Computed values

Compound  Space group  System  Method  Remark  Result
ordered Hf$_{0.25}$Zr$_{0.75}$  Pmm2  neutral hafnium on the zirconium site (site 2 of 3), 32-atom cell  DFT (PBEsol)  -  density of states within about 0.4 eV of the Fermi level 1.130 states/eV per atom
Cd3SSeTe(010) surface  Cc  slab thickness = 7.5 Å  r2SCAN meta-GGA  -  calculated band gap 1.8 eV
CrAlSe$_{3}$  P2$_{1}$/m  2D form, 1 layer  r2SCAN+rVV10  -  hole mass (harmonic mean over directions) 0.589 m_e; largest spin moment on one atom 3.045 μB
copper molybdate  Cmcm  -  AK13  -  largest spin moment on one atom 0.674 μB
NiRhF$_{6}$  P312  neutral hydrogen interstitial, 24-atom cell  HSE06 hybrid DFT  -  calculated widest gap near the Fermi level 2.003 eV; calculated gap between filled and empty levels 0.104 eV; net spin moment of the cell 8 μB; largest spin moment on one atom 1.796 μB
L21 ScAu$_{2}$Al  -  (110) face, 6.9 Å film  vdW-DF-cx  -  work function 3.8 eV
Nb$_{3}$Mn$_{8}$In  P3m1  tungsten substituting for niobium (next to 1 In, 12 Mn and 3 Nb), 1 in 9  SevenNet-l3i5 (machine-learned potential)  -  substitution energy 0.8 eV
Ru$_{2}$Rh$_{2}$Co$_{3}$  R3m  -  PET-OMat-S (machine-learned potential)  -  elastic constant C44 101.6 GPa; Poisson's ratio (Hill average) 0.245; longitudinal speed of sound in a polycrystal 5.779 km/s; transverse speed of sound in a polycrystal 3.357 km/s; elastic Debye temperature 473.4 K
Pt$_{8}$Sn  I4/mmm  -  DFT (PBEsol)  -  energy of formation -0.2 eV per atom
magnesium oxide  Fm-3m  palladium substituting for magnesium, 1 in 27  DFT (PBEsol)  -  net spin moment of the cell 2 μB; largest spin moment on one atom 1.213 μB
CrCoPt2  I4/mmm  (100) surface, 5.6 Å film  SevenNet-0 (machine-learned potential)  not the ground state  surface energy 2.1 J/m²
PbCdOCl$_{2}$  P2$_{1}$/c  -  HSE06 hybrid DFT  -  shortest distance between two atoms 2.221 Å